Simulation summary

We ran r²SCAN with spin–orbit coupling on D022 HfGa3 (I4/mmm) (r2SCAN structure) and found that its a-axis ρ₀λ figure of merit in the constant-mean-free-path approximation is 14.6 ×10⁻¹⁶ Ω m², its ρ₀λ product along c (constant mean free path approximation) is 16.3 ×10⁻¹⁶ Ω m² and its ρλ product (constant mean free path, from the direction-averaged conductivity) is 15.1 ×10⁻¹⁶ Ω m².
When orthorhombic Hf3As2 (Pnma, orthorhombic) (r2SCAN-relaxed structure, b < c < a) is calculated with r²SCAN with spin–orbit coupling, the a-axis ρ₀λ figure of merit in the constant-mean-free-path approximation is 39.7 ×10⁻¹⁶ Ω m², the product of bulk resistivity and electron mean free path for current along b, with constant mean free path is 36.4 ×10⁻¹⁶ Ω m², the ρ₀λ product along c (constant mean free path approximation) is 32.4 ×10⁻¹⁶ Ω m² and the ρλ product (constant mean free path, from the direction-averaged conductivity) is 35.9 ×10⁻¹⁶ Ω m².
We ran DFT (PBEsol) on CsCl-type MgRh (Pm-3m) (remark: not checked against measurements) and found that its product of bulk resistivity and electron mean free path, ρ₀λ, for constant mean free path is 7.61 ×10⁻¹⁶ Ω m².
When tetragonal Ta2Be (I4/mcm, tetragonal) (r2SCAN-relaxed structure) is calculated with DFT (PBEsol), the a-axis ρ₀λ figure of merit in the constant-mean-free-path approximation is 13.5 ×10⁻¹⁶ Ω m², the ρ₀λ product along c (constant mean free path approximation) is 8.10 ×10⁻¹⁶ Ω m² and the ρλ product (constant mean free path, from the direction-averaged conductivity) is 11.0 ×10⁻¹⁶ Ω m².
We ran LAK on orthorhombic K3Hg11 (Immm, orthorhombic) (relaxed using the r2SCAN functional, a the shortest axis and c the longest) and found that its a-axis ρ₀λ figure of merit in the constant-mean-free-path approximation is 28.1 ×10⁻¹⁶ Ω m², its product of bulk resistivity and electron mean free path for current along b, with constant mean free path is 33.1 ×10⁻¹⁶ Ω m², its ρ₀λ product along c (constant mean free path approximation) is 30.5 ×10⁻¹⁶ Ω m² and its ρλ product (constant mean free path, from the direction-averaged conductivity) is 30.4 ×10⁻¹⁶ Ω m².
We ran DFT (PBEsol) on orthorhombic Sc2Pt (Pnma, orthorhombic) (r2SCAN-optimized geometry with lattice parameters b < a < c) and found that its a-axis ρ₀λ figure of merit in the constant-mean-free-path approximation is 33.0 ×10⁻¹⁶ Ω m², its product of bulk resistivity and electron mean free path for current along b, with constant mean free path is 15.5 ×10⁻¹⁶ Ω m², its ρ₀λ product along c (constant mean free path approximation) is 19.9 ×10⁻¹⁶ Ω m² and its ρλ product (constant mean free path, from the direction-averaged conductivity) is 20.7 ×10⁻¹⁶ Ω m².
When YNiAl2 (Cmcm) (r2SCAN structure, axes a < c < b) is calculated with LAK, the a-axis ρ₀λ figure of merit in the constant-mean-free-path approximation is 12.2 ×10⁻¹⁶ Ω m², the product of bulk resistivity and electron mean free path for current along b, with constant mean free path is 19.8 ×10⁻¹⁶ Ω m², the ρ₀λ product along c (constant mean free path approximation) is 26.9 ×10⁻¹⁶ Ω m² and the ρλ product (constant mean free path, from the direction-averaged conductivity) is 17.7 ×10⁻¹⁶ Ω m².
We ran DFT (r2SCAN) on hexagonal YPtIn (P-62m, hexagonal) (r2SCAN-relaxed structure) and found that its a-axis ρ₀λ figure of merit in the constant-mean-free-path approximation is 21.2 ×10⁻¹⁶ Ω m², its ρ₀λ product along c (constant mean free path approximation) is 9.58 ×10⁻¹⁶ Ω m² and its ρλ product (constant mean free path, from the direction-averaged conductivity) is 15.1 ×10⁻¹⁶ Ω m².
We ran LAK on B2 LuMg (Pm-3m) (r2SCAN structure) and found that its product of bulk resistivity and electron mean free path, ρ₀λ, for constant mean free path is 11.5 ×10⁻¹⁶ Ω m².
We ran DFT (r2SCAN) on orthorhombic LiCa2Ge3 (Pnnm, orthorhombic) (r2SCAN-optimized geometry with lattice parameters c < a < b) and found that its a-axis ρ₀λ figure of merit in the constant-mean-free-path approximation is 74.7 ×10⁻¹⁶ Ω m², its product of bulk resistivity and electron mean free path for current along b, with constant mean free path is 686 ×10⁻¹⁶ Ω m², its ρ₀λ product along c (constant mean free path approximation) is 18.0 ×10⁻¹⁶ Ω m² and its ρλ product (constant mean free path, from the direction-averaged conductivity) is 42.7 ×10⁻¹⁶ Ω m².
When L12 LaSn3 (Pm-3m, cubic) (r2SCAN-relaxed structure) is calculated with hybrid DFT (HSE06), the product of bulk resistivity and electron mean free path, ρ₀λ, for constant mean free path is 9.67 ×10⁻¹⁶ Ω m².
When tetragonal Cu2As (P4/nmm, tetragonal) (r2SCAN-relaxed structure) is calculated with hybrid DFT (HSE06), the a-axis ρ₀λ figure of merit in the constant-mean-free-path approximation is 9.49 ×10⁻¹⁶ Ω m², the ρ₀λ product along c (constant mean free path approximation) is 14.2 ×10⁻¹⁶ Ω m² and the ρλ product (constant mean free path, from the direction-averaged conductivity) is 10.7 ×10⁻¹⁶ Ω m².
We ran LAK on tetragonal Li4RhH5 (I4/mmm, tetragonal) (r2SCAN-relaxed structure) and found that its a-axis ρ₀λ figure of merit in the constant-mean-free-path approximation is 19.7 ×10⁻¹⁶ Ω m², its ρ₀λ product along c (constant mean free path approximation) is 15.8 ×10⁻¹⁶ Ω m² and its ρλ product (constant mean free path, from the direction-averaged conductivity) is 18.2 ×10⁻¹⁶ Ω m².
When Ca5Au4 (P21/c) (r2SCAN structure, axes c < a < b) is calculated with r²SCAN with spin–orbit coupling, the ρλ product (constant mean free path, from the direction-averaged conductivity) is 33.0 ×10⁻¹⁶ Ω m².
We ran r²SCAN with spin–orbit coupling on orthorhombic LuNiSn4 (Cmmm, orthorhombic) (after r2SCAN structural relaxation, unit cell with a < c < b) and found that its a-axis ρ₀λ figure of merit in the constant-mean-free-path approximation is 14.3 ×10⁻¹⁶ Ω m², its product of bulk resistivity and electron mean free path for current along b, with constant mean free path is 57.4 ×10⁻¹⁶ Ω m², its ρ₀λ product along c (constant mean free path approximation) is 18.5 ×10⁻¹⁶ Ω m² and its ρλ product (constant mean free path, from the direction-averaged conductivity) is 21.2 ×10⁻¹⁶ Ω m².
When Heusler ScCu2In (Fm-3m) is calculated with TASK (remark: not checked against measurements), the product of bulk resistivity and electron mean free path, ρ₀λ, for constant mean free path is 13.6 ×10⁻¹⁶ Ω m².